Computed values

Formula  Space group  Functional  Result
Hf3ZrRu4  Fmmm, #69  DFT (r2SCAN)  volumetric mass density 12.62 g/cm³; average nearest-neighbour interatomic distance 2.799 Å; unit-cell edge length a 6.472 Å; cell parameter along the b axis 9.158 Å; c-axis lattice parameter 18.31 Å
CaLaAg  I4mm, #107  DFT-PBEsol  volumetric mass density 5.328 g/cm³; average nearest-neighbour interatomic distance 3.163 Å; unit-cell edge length a 3.656 Å; c-axis lattice parameter 13.38 Å; average distance from the Ag site to its 8 nearest neighbors 3.172 Å
Sn7S2Se2Te3  C2/m, #12  DFT (r2SCAN)  volumetric mass density 5.930 g/cm³; average nearest-neighbour interatomic distance 2.944 Å; unit-cell edge length a 19.13 Å; cell parameter along the b axis 4.310 Å; c-axis lattice parameter 10.49 Å; β angle of the conventional unit cell 111.5 degrees
IrNTe  P21/c, #14  DFT (r2SCAN)  volumetric mass density 11.86 g/cm³; unit-cell edge length a 5.805 Å; cell parameter along the b axis 5.680 Å; c-axis lattice parameter 5.805 Å; β angle of the conventional unit cell 102.3 degrees; average distance from the N site to its 4 nearest neighbors 2.178 Å
Li2MgSnS4  I-4, #82  hybrid DFT (HSE06)  volumetric mass density 2.666 g/cm³; average nearest-neighbour interatomic distance 2.416 Å; unit-cell edge length a 5.673 Å; c-axis lattice parameter 11.04 Å; average distance from the S site to its 4 nearest neighbors 2.435 Å
Mn2Pd3Ni5  P4/mmm, #123  DFT-PBEsol  volumetric mass density 9.833 g/cm³; average nearest-neighbour interatomic distance 2.508 Å; unit-cell edge length a 2.689 Å; c-axis lattice parameter 16.87 Å; average distance from the Pd site to its 12 nearest neighbors 2.630 Å
AlCu5  P2/m, #10  DFT-PBEsol  volumetric mass density 8.068 g/cm³; average nearest-neighbour interatomic distance 2.513 Å; unit-cell edge length a 4.290 Å; cell parameter along the b axis 2.674 Å; c-axis lattice parameter 6.199 Å; β angle of the conventional unit cell 93.80 degrees
MgY3Sn2  P4/mmm, #123  DFT (r2SCAN)  volumetric mass density 5.434 g/cm³; average nearest-neighbour interatomic distance 3.251 Å; unit-cell edge length a 3.840 Å; c-axis lattice parameter 10.95 Å; average distance from the Sn site to its 8 nearest neighbors 3.278 Å